First-principles data

Formula & Space group & System & Method & Remark & Isotropic hyperfine parameter a for ²⁷Al [MHz] & b(²⁷Al) = (A∥ − A_iso)/2 [MHz] \\
\hline
alpha-Al2O3 & R-3c & V_O, charge -1, spin 1/2, about C1 symmetry, nucleus: Al with 3 O at 1.92 to 2.03 Å, 2.68 Å from the atom with the most spin & HSE & this charge is never the stable one; the isotropic part lacks core polarization & -9.33 & 26.1 \\
AlN & - & O_N–V_Al complex, charge -1, spin 1/2, about C1 symmetry, nucleus: Al with 4 N at 1.86 to 1.89 Å, 1.86 Å from the atom with the most spin & PBEsol on HSE06 geometries & the isotropic part lacks core polarization & -21.9 & 1.12 \\